Calculated properties

HSE06 gives Al on C's site next to Mg on C's site in C [Fd-3m] (charge +1, spin 1, about C3v symmetry, nucleus: C with 4 C at 1.53 to 1.54 Å, 2.39 Å from the atom with the most spin, mean of 6 alike) a principal ¹³C hyperfine coupling constant of smallest magnitude of 8.80 MHz, a middle principal component of the carbon-13 HFC tensor (ordered by magnitude) of 8.92 MHz, a largest-magnitude principal value of the ¹³C hyperfine tensor of 15.9 MHz and a core spin-polarisation contribution to the ¹³C Fermi contact term of -2.23 MHz.